{"formula": "24R-SiC", "case": "aluminum substituting for silicon (site 8 of 8), 4.17% Al substitution", "xc": "DFT (PBEsol)", "unit cell dimension a [Å]": 3.085, "lattice constant c [Å]": 60.59, "average distance from the dopant site to its 4 nearest neighbors [Å]": 1.983, "relative change in mean atomic volume [%]": 0.679}
{"formula": "ordered W0.75Mo0.25Si2", "sg": "P2/m, monoclinic", "xc": "DFT (PBEsol)", "unit cell dimension a [Å]": 4.516, "b lattice parameter [Å]": 4.525, "lattice constant c [Å]": 7.833, "conventional unit-cell parameter β [°]": 90.14}